[r²SCAN] BaMnP (P4/nmm), (100) surface, 7.5 Å film: density of states within about 0.2 eV of the Fermi level = 0.498 states/eV per atom, spin polarisation near the Fermi level = -3.45 %, largest spin moment on one atom = 2.864 μB
[HSE06] Co5NiS8 (F-43m), Cu substituting for Ni, 1 in 4 (remark: doubtful: the cells may be in different spin or electronic states, so their differences needn't come from the stated change): density of states within about 0.4 eV of the Fermi level = 0.336 states/eV per atom
[r²SCAN] Cs2SnBr4I2 (I4/mmm), (100) surface plane, 15.9 Å film: electron affinity = 5.23 eV
[PET-OMat-S (machine-learned potential)] MgSc2In (Cmcm), neutral Sc vacancy, 32-atom cell, from the pure elements: defect formation energy = 1.27 eV
[r2SCAN+rVV10] MgCN2 (magnesium cyanamide) (P63/mmc), (11-20) surface plane, 6.5 Å film: surface energy = 0.94 J/m2
[PBEsol] PtIn4Ga (P4/mmm): volume = 22.8 Å³/atom
[WC] Sc5SiSe4, (100) film, about 9 Å thick ({310} on the underlying cubic axes): work function = 2.92 eV
[r²SCAN] FeCu2Co2Pt4 (Cm): density = 14.89 g/cm³, mean distance to the nearest neighbour = 2.595 Å, lattice constant a = 8.332 Å, lattice constant b = 3.794 Å, lattice constant c = 7.977 Å, β of the conventional cell = 107.0 °
[N12-SX] RuInI6 (C2), two-dimensional crystal, 1 layer: ionization energy = 6.26 eV
[LDA] ordered LiBr0.5I0.5 (I-42d) (remark: doubtful: it includes the strain energy of another functional's geometry): energy of formation = -1.63 eV/atom
[r²SCAN] TaIrSi (Pnma), Ag substituting for Ta, 12.5% Ag: lattice constant a = 6.392 Å, lattice constant b = 3.821 Å, lattice constant c = 7.256 Å, mean distance from the doped site to its 15 nearest neighbours = 2.972 Å, change in volume per atom = 0.683 %
[r²SCAN] double perovskite Sr2CuOsO6: largest spin moment on one atom = 0.828 μB